Crystal  Case  Functional  Remark  pre-modification mean ICOHP of the Pd-Pd back bonds that survive, at surface Pd that becomes bonded to 1 added Cl [eV]  Mean ICOHP per intact Pd–Pd back bond in the modified surface, surface Pd carrying 1 added Cl [eV]
palladium (111) surface, bare before adsorption, with 7.6 × 10¹⁴ Cl atoms/cm² adsorbed  0.79 nm² surface cell  r2SCAN+rVV10  from a provisional projection; its electronic state is in doubt; r2SCAN+rVV10's magnetism here may be an artefact  -0.91  -0.84